First-principles data

Co₄B₃ in #15; PET-OMat-S (machine-learned potential); volume: 8.3 Å³ per atom
platinum monogermanide (PtGe) in #216, at the lattice parameters of SnGe; PBEsol; density of states N(E) averaged over approximately EF ± 0.2 eV: 0.577 states/eV per atom; average Fermi velocity: 6.865 10⁵ m/s; shear modulus (VRH average): 11.22 GPa; aggregate Young's modulus Y (VRH): 25.62 GPa; stiffness matrix element C11: 29.54 GPa; stiffness matrix element C12: 3.10 GPa
Co2Pd2Ni in R3m; PBEsol; lattice parameter along the a axis: 2.604 Å; c-axis lattice parameter: 31.31 Å; D_calc: 10.55 g/cm^3; nearest-neighbor distance averaged over all atoms: 2.495 Å
Bi₃Sb in #160, under biaxial strain of +0.5% in the (0001) plane; PET-OMAD-S (machine-learned potential); strain energy: 0.368 meV atom⁻¹; direction-averaged in-plane stress σip (positive for tension): 0.338 GPa